Computed values

Formula & Space group & System & Theory & Remark & Energy of substitution [eV] \\
\hline
In$_2$GaAlO$_6$ & R3 & Si substitutional on Al (Si$_{Al}$), 1 in 4 & PET-OMat-S (machine-learned potential) & - & 1.81 \\
B$_6$As & R-3m & Se substitutional on As (Se$_{As}$), 1 in 4 & GGA-PBEsol & - & 1.39 \\
Al2PAs & R3m & Zn substituting for Al (next to 4 As), 1 in 16 & GGA-PBE & - & 1.17 \\
B20 RhSi & P2$_1$3 & As substitutional on Si (As$_{Si}$), 1 in 16 & GGA-PBEsol & doubtful: it includes the strain energy of another functional's geometry & 1.58 \\